Simulation summary

Crystal	System	Theory	Remark	Result
Si(100)-(2×1) with the dangling bond of each dimer atom saturated by H	band of the antisymmetric stretch of H bonded to Ru and Si (one mode per cell) at the reacting site after the step Si-H* + Ru(EtCp)(dmpd) → Si-Ru(EtCp)* + Hdmpd (dmpd = 2,4-dimethylpentadienyl), cell area 1.2 nm²	PBEsol	not checked against measurements; the product may have lower forms; rough, from few k-points	in-plane infrared intensity I_x + I_y per cell 4.3 km/mol
alpha-cristobalite SiO2 (101) surface carrying 4.9 × 10¹⁴ single silanols/cm²	band of the rock of CH3 bonded to N (mixed with the antisymmetric deformation of CH3 bonded to N; the highest in wavenumber of 3 such; 3 modes per cell) at the reacting site after the step O-H* + HfCp(NMe2)3 → O-Hf(NMe2)3* + CpH, cell area 1.6 nm²	PBEsol	not checked against measurements; the product may have lower forms	absolute IR intensity A per cell (E-field perpendicular to the surface) 20 km/mol
amorphous InGaZnO4 with 6.9 OH/nm²	band of the O-H stretch of OH bonded to Ga (one mode per cell) at the reacting site before the step O-H* + O-SiH2(NEt2)* → (O)2SiH2* + HNEt2 (earlier: SiH2(NEt2)2 binds at O-H and loses NEt2 as HNEt2), cell area 1.2 nm²	PBEsol	not checked against measurements; one small patch, and a learned potential made the glass	absolute IR intensity A per cell (E-field perpendicular to the surface) 2.5 km/mol